PBEsol on HSE06 geometries run on monoclinic HfO2 (P21/c, No. 14), Mg atom occupying a Hf lattice site complexed with a S atom occupying an O lattice site (Mg_Hf–S_O), charge +1, spin 1/2, on the O site with 3 Hf at a mean 2.08 Å, about C1 symmetry, nucleus: Hf with 7 O at 2.02 to 2.25 Å and 1 S at 3.15 Å, 3.15 Å from the atom with the most spin (remark: this charge is never the stable one) finished: net spin on the atom (in its Voronoi cell) = 0.004 electrons